an interstitial O2 molecule in amorphous In-Ga-Zn oxide (In:Ga:Zn = 1:1:2) (at a site beside a void where it rests at charge 0 as a triplet O2 molecule, with O bonded to no metal, and O bonded to no metal, Fermi level at the conduction band minimum, against O2 gas) was studied in DD-PBE0 (remark: a learned potential made the glass; not checked against measurements, and a related check on crystals missed; without dispersion; one site in one model), where its defect formation energy, q = 0 equals 0.92 eV and its defect formation energy, q = -1 equals -0.14 eV.
c-C(C)CCHC(CC)CHCH/Ru(0001) was studied in r2SCAN+rVV10//rev-vdW-DF2 (remark: the same calculation in rev-vdW-DF2 missed its lab check), where its E$_{f}$ (vs. CH$_{4}$(g), H$_{2}$(g)) equals 11.13 eV.
a peroxide defect (q = +2) formed by hole self-trapping in amorphous In-Ga oxide with In:Ga = 1:2 (mean value for sites at the upper valence band edge, Fermi level at E$_{c}$, measured from the defect-free film) was studied in DD-PBE0 (remark: a learned potential made the glass; not checked against measurements, and a related check on crystals missed), where its defect formation energy, q = +2 equals 4.44 eV.
Within RPBE//rev-vdW-DF2, ring-C6 adsorbed on Rh(211) (ring-C6: a ring of bare carbon atoms) (remark: the same calculation in rev-vdW-DF2 missed its lab check) is found to have an E$_{f}$ (vs. CH$_{4}$(g), H$_{2}$(g)) of 12.27 eV.
Mo(111) with adsorbed BCl$_{2}$ was studied in rev-vdW-DF2 (remark: this method missed its lab check), where its formation energy relative to HCl(g), BH$_{3}$(g) and H$_{2}$(g) equals -3.33 eV.
SiHI adsorbed on Si/Ti-terminated Ti5Si3(0001) was studied in r2SCAN+rVV10//rev-vdW-DF2 (remark: the same calculation in rev-vdW-DF2 missed its lab check; run without spin, with rev-vdW-DF2's change with spin added; the program warned about an electronic state), where its formation energy relative to SiH$_{4}$(g), HI(g) and H$_{2}$(g) equals -2.83 eV.
Within HSE, interstitial molecular N$_{2}$ in amorphous In-Ga-Zn-O with In:Ga:Zn of 1:3:2 (cavity-adjacent position occupied in the 0 charge state by molecular N$_{2}$, both N atoms uncoordinated by metal, ε$_{F}$ at the CBM, chemical potential taken from N$_{2}$ gas) (remark: a learned potential made the glass; not checked against measurements; without dispersion; one site in one model) is found to have a defect formation energy, q = 0 of 1.53 eV.
Within r2SCAN+rVV10//rev-vdW-DF2, SiH$_{3}$SiH$_{2}$ adsorbed on the (010) surface of NiSi with mixed Ni/Si termination (lattice parameters b < a < c) (remark: the same calculation in rev-vdW-DF2 missed its lab check; an adsorbate has partly split) is found to have an E$_{f}$ (vs. SiH$_{4}$(g), H$_{2}$(g)) of -1.56 eV.